Calculated properties

1. Pd<sub>3</sub>Co (#139): r2SCAN d ln μ/d ln V of the magnetic moment μ -0.18, hydrostatic bulk modulus 175 GPa
2. Pd<sub>4</sub>VZr<sub>2</sub>As<sub>4</sub> (#6): r2SCAN d ln μ/d ln V of the magnetic moment μ 2.07, hydrostatic bulk modulus 129 GPa
3. ZrMn4Al (F-43m): r2SCAN d ln μ/d ln V of the magnetic moment μ 2.17, hydrostatic bulk modulus 49.6 GPa
4. NbCo6Ga5 (Cmmm): r2SCAN d ln μ/d ln V of the magnetic moment μ 2.13, hydrostatic bulk modulus 179 GPa
5. RuFe<sub>2</sub>Ba<sub>3</sub>O<sub>9</sub> (#164): r2SCAN+U d ln μ/d ln V of the magnetic moment μ 0.09, hydrostatic bulk modulus 142 GPa
6. Rh3Cu4 (I4/mmm): r2SCAN d ln μ/d ln V of the magnetic moment μ 2.74, hydrostatic bulk modulus 198 GPa
7. RuCrAs (#62): r2SCAN d ln μ/d ln V of the magnetic moment μ 0.90, hydrostatic bulk modulus 154 GPa
8. Co<sub>4</sub>ScBaP<sub>4</sub> (#123): r2SCAN d ln μ/d ln V of the magnetic moment μ 2.72, hydrostatic bulk modulus 110 GPa
9. gamma′-Ni3Al (Pm-3m): r2SCAN d ln μ/d ln V of the magnetic moment μ 1.03, hydrostatic bulk modulus 202 GPa [expt.: bulk modulus = 173.9 GPa (L1_2)]
10. Ir<sub>3</sub>LaBa<sub>2</sub>O<sub>12</sub> (#166): r2SCAN d ln μ/d ln V of the magnetic moment μ 0.59, hydrostatic bulk modulus 113 GPa
11. Fe<sub>5</sub>La<sub>2</sub>Si<sub>4</sub> (#69): r2SCAN d ln μ/d ln V of the magnetic moment μ 0.96, hydrostatic bulk modulus 101 GPa
12. Co<sub>2</sub>Fe<sub>8</sub>Si (#12): r2SCAN d ln μ/d ln V of the magnetic moment μ 0.60, hydrostatic bulk modulus 180 GPa
13. Hg<sub>3</sub>Rb<sub>5</sub>F<sub>12</sub> (#189): r2SCAN d ln μ/d ln V of the magnetic moment μ 0.08, hydrostatic bulk modulus 33.4 GPa
14. Sn<sub>6</sub>Co<sub>4</sub>Zr (#121): r2SCAN d ln μ/d ln V of the magnetic moment μ 3.28, hydrostatic bulk modulus 118 GPa
15. Zn<sub>2</sub>Cu<sub>3</sub>Ti<sub>4</sub> (#12): r2SCAN d ln μ/d ln V of the magnetic moment μ 1.23, hydrostatic bulk modulus 124 GPa
16. Co<sub>3</sub>Fe<sub>4</sub> (#139): r2SCAN d ln μ/d ln V of the magnetic moment μ 0.42, hydrostatic bulk modulus 193 GPa
17. CuMn<sub>2</sub>Ge (#123): r2SCAN d ln μ/d ln V of the magnetic moment μ 0.72, hydrostatic bulk modulus 100 GPa
18. PtCoMn<sub>6</sub> (#123): r2SCAN d ln μ/d ln V of the magnetic moment μ 0.70, hydrostatic bulk modulus 122 GPa
19. Cu<sub>3</sub>GeO<sub>4</sub> (#8): r2SCAN d ln μ/d ln V of the magnetic moment μ 0.04, hydrostatic bulk modulus 81.1 GPa
20. Cu<sub>2</sub>Ni<sub>3</sub>Co (#164): r2SCAN d ln μ/d ln V of the magnetic moment μ 0.59, hydrostatic bulk modulus 194 GPa
21. Ga<sub>8</sub>Mn<sub>4</sub>Y (#139): r2SCAN d ln μ/d ln V of the magnetic moment μ 1.13, hydrostatic bulk modulus 76.3 GPa
22. AuPd<sub>6</sub>Ni (#123): r2SCAN d ln μ/d ln V of the magnetic moment μ 0.70, hydrostatic bulk modulus 179 GPa
23. NiMn<sub>3</sub>Nb<sub>2</sub> (#194): r2SCAN d ln μ/d ln V of the magnetic moment μ 1.65, hydrostatic bulk modulus 132 GPa
24. Ir<sub>2</sub>EuSi<sub>2</sub> (#139): r2SCAN d ln μ/d ln V of the magnetic moment μ 0.05, hydrostatic bulk modulus 140 GPa